DFT results

r²SCAN gives Cr(IO3)3 (P63) (remark: the magnetic order is undecided) a net spin moment of 0.2 Bohr magnetons per atom.

r2SCAN+U predicts that MnCrVO6 (P42nm) (remark: the magnetic order is undecided) has a maximum on-site magnetic moment of 2.57 μB, a magnetic polarization J of 0.00 T and an energy of the lowest non-ferromagnetic order relative to the ferromagnetic state of -0.6 meV per magnetic atom.

r2SCAN+rVV10 with independent particles and HSE06's gap, where absorption reaches 1 per μm gives TlInCl2 (Pnma) (gap: HSE06, wavelength: 450, thickness: 500) (remark: by direct transitions alone, 0.39 eV above the indirect gap) an optical absorption edge taken at α = 1 μm⁻¹ of 2.53 eV.

GGA-PBE gives Ti2NbMo (F-43m) a heat of formation of 0.0 eV per atom.

r²SCAN gives BiCuF6 (P1) a heat of formation of -2.1 eV per atom.

r²SCAN gives ZrWCoB6 (Pmma) a net spin moment of 0.0 Bohr magnetons per atom.

GGA-PBE predicts that manganese diazide (P-3m1) has an atomic volume of 15 Å³ per atom.

r2SCANh predicts that chalcostibite copper antimony disulphide (Pnma) has a net spin moment of 0.0 Bohr magnetons per atom.

HSE gives lithium vanadium disulfide (R-3m) a calculated bandgap of 1.6 eV.

r²SCAN predicts that IrB (P63/mmc) has a calculated bandgap of 0.0 eV.

HSE predicts that BaNd2MnS5 (I4/mcm) (remark: 4f levels left out) has a calculated bandgap of 2.1 eV.

r²SCAN predicts that EuRh2P2 (I4/mmm) has a maximum on-site magnetic moment of 6.65 μB, a magnetic polarization J of 0.00 T, a Fermi-level spin polarization magnitude of 0.0 % and an energy of the lowest non-ferromagnetic order relative to the ferromagnetic state of -6 meV per magnetic atom.